Calculations on M'-type TaYO4 with r2SCAN meta-GGA yield an elastic modulus c11 of 320 GPa, an elastic modulus c12 of 92.5 GPa, an elastic modulus c13 of 126 GPa, an elastic modulus c22 of 193 GPa, an elastic modulus c23 of 93.5 GPa and an elastic modulus c33 of 328 GPa. Calculations on VMn3Na3Se8 in No. 166 with r2SCAN meta-GGA yield a Mn magnetic moment of 3.83 Bohr magnetons and a V magnetic moment of 1.75 Bohr magnetons.